Computed values

r²SCAN gives W incorporated on the B sublattice in Al7BN8 [Cm] (ordered phase of the alloy) a nearest-neighbour distance dNN of W (neighbour: N), charge +3 of 1.88 Å, an off-centre displacement of the W atom at charge +3 of 0.14 Å, a nearest-neighbour distance dNN of W (neighbour: N), charge +2 of 1.91 Å, an off-centre displacement of the W atom at charge +2 of 0.22 Å, a nearest-neighbour distance dNN of W (neighbour: N), charge +1 of 1.99 Å and an off-centre displacement of the W atom at charge +1 of 0.28 Å.